Simulation summary

1. low-density amorphous InGaZnO₄ (4.75 g/cm³), O atom (neighbours Ga at 1.84 Å (which has 4 O), Zn at 1.89 Å (3 O), In at 2.09 Å (4 O); 2.82 Å from the defect) at an O vacancy (charge +2; the missing O was bonded to 1 In, 1 Ga and 1 Zn; nearest metals In at 2.3 Å, Zn at 2.4 Å, Ga at 2.7 Å, Zn at 2.9 Å and Zn at 3.5 Å): r2SCAN (remark: such values missed their lab check; a learned potential made the glass; includes a lasting rearrangement of the glass) nuclear quadrupole coupling constant C_Q of ¹⁷O 5.50 MHz, η_Q 0.15